A Zn atom (bonded to 6 O; 3.92 Å from the defect) at an O vacancy holding two H (charge 0; as two H on metals; the missing O was bonded to 3 In and 1 Ga; nearest metals Ga at 1.7 Å, In at 2.1 Å, In at 2.3 Å, In at 2.6 Å and Zn at 3.4 Å) in amorphous InGaZnO4 was studied in LAK on r2SCAN geometries (remark: such values missed their lab check; a learned potential made the glass), where its nuclear quadrupole coupling constant C_Q of ⁶⁷Zn equals 17.8 MHz.